Relaxed structures from a DFT study of Cl on O's site next to interstitial F in ZrO2 (P21/c); on the O site with 3 Zr at a mean 2.09 Å

They can include metastable forms, forms that only their symmetry keeps from distorting, and reference structures, such as a clean host or a free molecule. Many lattices were held, and may come from another functional. Learned potentials proposed many of the starting structures, and made any amorphous part.

A supercell with the defect (1 Cl, 1 F, 95 O and 48 Zr atoms, charge +1, net moment 1 μB), relaxed in HSE06:
145
Lattice="-4.2917 -10.4497 -5.2508 4.2917 -10.4497 5.2508 -11.1685 5.2249 5.2802" pbc="T T T"
Zr -3.363 -10.21 -3.735
O -4.907 -9.037 -2.713
O -4.649 -11.771 -2.529
O -4.483 -6.537 -2.498
O -7.796 -9.656 -1.885
O -2.628 -4.368 -1.862
O -2.625 -14.79 -1.821
O -2.622 -9.57 -1.829
Zr -6.065 -5.438 -1.513
Zr -6.063 -10.676 -1.419
Zr -3.823 -13.283 -1.1
Zr -8.96 -8.074 -1.086
Zr -3.809 -8.054 -1.094
O -2.084 -17.427 -0.782
O -2.127 -12.163 -0.795
O -7.245 -6.979 -0.813
O -2.1 -6.951 -0.795
O -12.407 -6.941 -0.769
O -7.315 -12.053 -0.598
O -5.387 -14.389 -0.123
O -0.229 -14.391 -0.128
O -10.533 -9.185 -0.094
O -5.391 -9.21 -0.108
O -0.24 -9.184 -0.117
O -10.532 -3.97 -0.098
O -5.391 -3.975 -0.112
O -0.222 -3.961 -0.11
O -4.92 -11.726 0.145
O -10.064 -6.521 0.132
O -4.933 -6.516 0.134
O -3.001 -3.632 0.698
Cl -2.227 0.177 0.713
O -3.064 -13.941 0.789
O -8.18 -8.777 0.772
O -3.06 -8.737 0.794
O -13.308 -3.521 0.83
O -8.217 -3.527 0.801
Zr -1.315 -2.506 1.035
Zr -1.27 -17.991 1.134
Zr -1.34 -12.84 1.097
Zr -11.645 -7.628 1.121
Zr -6.497 -7.621 1.118
Zr -1.349 -7.618 1.099
Zr -11.627 -2.389 1.137
Zr -6.542 -2.427 1.12
Zr -6.495 -12.831 1.16
Zr -4.24 -15.441 1.531
Zr 0.928 -15.435 1.517
Zr 0.896 -10.219 1.525
Zr -9.412 -5.022 1.549
Zr -4.252 -5.015 1.528
Zr 0.934 -5.02 1.523
Zr -9.401 -10.242 1.559
Zr -4.234 -10.228 1.555
Zr -4.519 0.16 1.623
O -2.479 -16.493 1.81
O -2.531 -11.348 1.848
O -7.69 -6.134 1.84
O -7.718 -11.38 1.931
O -12.862 -6.144 1.866
O -2.542 -6.14 1.858
O -7.699 -0.888 1.852
F -2.92 -1.655 2.257
O -5.802 -14.341 2.526
O -0.655 -14.316 2.504
O -10.966 -9.117 2.528
O -5.805 -9.102 2.519
O -0.675 -9.096 2.516
O -10.964 -3.897 2.538
O -5.794 -3.869 2.509
O -0.639 -3.896 2.489
O -5.89 1.364 2.545
O -5.343 -17.024 2.754
O -10.513 -11.798 2.787
O -5.357 -11.789 2.773
O -0.199 -11.781 2.768
O -10.517 -6.572 2.763
O -5.36 -6.563 2.764
O -0.201 -6.567 2.755
O -10.509 -1.348 2.777
O -5.446 -1.313 2.804
O -8.601 -14.764 3.415
O -3.484 -14.786 3.43
O -3.475 -9.553 3.436
O -8.627 -9.529 3.436
O 1.682 -9.485 3.374
O -8.623 -4.32 3.418
O -3.465 -4.301 3.414
O -8.667 0.897 3.447
Zr -6.909 -15.905 3.745
Zr -1.775 -10.69 3.738
Zr -6.921 -5.44 3.741
Zr -1.782 -5.432 3.73
Zr -12.077 -0.231 3.741
Zr -12.072 -10.673 3.761
Zr -6.922 -10.663 3.764
Zr -12.085 -5.452 3.753
Zr -7.002 -0.225 3.805
Zr 0.478 -13.322 4.126
Zr 0.45 -8.007 4.118
Zr -9.778 -13.279 4.157
Zr -4.687 -13.289 4.165
Zr -9.828 -8.051 4.173
Zr -4.682 -8.056 4.167
Zr -9.846 -2.853 4.177
Zr -4.645 -2.819 4.182
Zr -9.837 2.416 4.171
O 2.263 -12.331 4.348
O -2.969 -12.183 4.469
O -8.102 -12.142 4.521
O -8.123 -6.92 4.484
O -2.972 -6.927 4.476
O -8.153 -1.718 4.504
O -11.264 -14.356 5.116
O -6.221 -3.943 5.129
O -6.242 -9.167 5.154
O -1.079 -9.214 5.16
O -0.656 -11.761 5.422
O -10.932 -11.691 5.411
O -5.77 -11.717 5.398
O -10.957 -6.491 5.4
O -5.787 -6.489 5.39
O -0.644 -6.476 5.365
O -10.948 -1.273 5.408
O -5.816 -1.277 5.421
O -10.927 3.938 5.399
O -9.064 -3.528 6.046
O -3.891 -3.532 6.043
O -9.061 -8.715 6.063
O -3.91 -8.728 6.057
O -9.058 1.703 6.063
O 1.001 -8.356 6.279
Zr -7.356 -7.601 6.378
Zr -2.22 -7.584 6.356
Zr -7.356 -2.411 6.385
Zr -5.114 -10.219 6.794
Zr -5.104 -5.002 6.783
O -8.538 -11.347 7.109
O -8.55 -6.099 7.11
O -3.395 -6.124 7.108
O -8.548 -0.913 7.127
O -6.683 -9.096 7.782
O -6.662 -3.898 7.755
O -6.213 -6.554 8.017
Zr -7.785 -5.434 8.982
